Calculated properties

At the LDA+U level, a neutral H interstitial in VF2 [P42/mnm] (24-atom cell) shows a total spin magnetic moment of the cell of 23 Bohr magnetons and a highest spin magnetic moment among all atomic sites of 2.758 Bohr magnetons.

At the r²SCAN+rVV10 level, TiNbC2 [R-3m] shows a density of states within about 0.2 eV of the Fermi energy of 0.301 states/eV per atom and a mean magnitude of the group velocity on the Fermi surface of 6.507 10⁵ m/s.